Computed values

F5IK2 (P-1) / DFT-HSE06 / computed direct gap Eg^dir: 4.67 eV / computed band gap with SOC: 4.51 eV / computed smallest direct gap including spin–orbit coupling (SOC): 4.63 eV
Bi2HfO6Sr (R3) / DFT-HSE06 / computed direct gap Eg^dir: 4.25 eV / computed band gap with SOC: 3.48 eV / computed smallest direct gap including spin–orbit coupling (SOC): 3.52 eV
LiMn2O10P2 (P1) / DFT-HSE06 / computed direct gap Eg^dir: 2.68 eV
Br2Cl6In3U (C2/m) / DFT-HSE06 / computed direct gap Eg^dir: 0.82 eV
CK3O8V (Cm) / DFT-r2SCAN / computed direct gap Eg^dir: 2.78 eV
CsF6RbTc (P-31c) / DFT-HSE06 / computed direct gap Eg^dir: 5.91 eV
NdO8RbW2 (C2/c) / DFT-r2SCAN (remark: 4f levels left out) / computed direct gap Eg^dir: 4.23 eV / computed band gap with SOC: 4.18 eV / computed smallest direct gap including spin–orbit coupling (SOC): 4.18 eV
Ca5Te3O14 (Cmce) / DFT-HSE06 / computed direct gap Eg^dir: 3.81 eV / computed band gap with SOC: 3.70 eV / computed smallest direct gap including spin–orbit coupling (SOC): 3.82 eV
C15H15N3O5Zn (P-1) / DFT-HSE06 / computed direct gap Eg^dir: 4.03 eV / computed band gap with SOC: 4.00 eV
HfP2Se6 (R3) / DFT-HSE06 / computed direct gap Eg^dir: 2.45 eV / computed band gap with SOC: 2.35 eV / computed smallest direct gap including spin–orbit coupling (SOC): 2.39 eV
F7Li3Mg2 (Cmc21) / DFT-HSE06 / computed direct gap Eg^dir: 9.94 eV / computed band gap with SOC: 9.94 eV
Cl6Cs2GeSr (Fm-3m) / r2SCAN+rVV10 / computed direct gap Eg^dir: 4.04 eV